## adsorbate-free Mo(110), C atom (in CH3; bonded to 3 H, and to 3 Mo of the surface) of reacted HfCp2Me2 (split into C11H13Hf (on Mo) and CH3 (on Mo)), 0.89 nm⁻² coverage
r²SCAN+rVV10 results
remark: other products may be lower
d_min(C–H): 1.11 Å
longest C–H bond: 1.12 Å
length of the shortest bond from carbon to surface molybdenum: 2.29 Å
d_max(C–Mo) to the surface: 2.46 Å
height relative to the topmost heavy atom of the surface before adsorption: 1.8 Å